First-principles data

GGA-PBEsol gives a Ba atom occupying a Fr lattice site (Ba_Fr) (next to 3 Cl and 3 H) in Fr3HCl2 [P-3m1] (1/12 substitution) (remark: doubtful: the cell, or its vacuum, may be too small for this result) a substitution energy of 0.06 eV.
DD-RSH-CAM predicts that Sb substituting for Cd in K2BaCd2Te4 [P-1] (1 in 6) has a calculated largest eigenvalue gap in the neighborhood of the Fermi level of 1.678 eV, a calculated energy gap between occupied and unoccupied states of 1.678 eV, a total spin moment per cell of 1 μ_B and a maximum spin magnetic moment on a single atom of 0.468 μ_B.